DFT results

PBEsol on HSE06 geometries run on alpha-GaN, Zn_Ga-Vac_N associate, charge +1, spin 1/2, about Cs symmetry, nucleus: Ga with 4 N at 1.93 to 1.99 Å, 6.24 Å from the atom with the most spin (remark: this charge is never the stable one) finished: e²qQ/h for ⁶⁹Ga = 12.6 MHz, Voronoi spin population of the atom = 0.004 electrons
r2SCAN on HSE06 geometries run on beta-Ga₂O₃, Be_Ga-Sn_Ga associate, charge +1, spin 1/2, on the Ga site with 4 O at a mean 1.84 Å and the Ga site with 6 O at a mean 2.00 Å, about Cs symmetry, nucleus: Ga with 6 O at 1.92 to 2.10 Å, 2.1 Å from the atom with the most spin, mean of 2 alike finished: e²qQ/h for ⁶⁹Ga = 18.9 MHz, Voronoi spin population of the atom = -0.007 electrons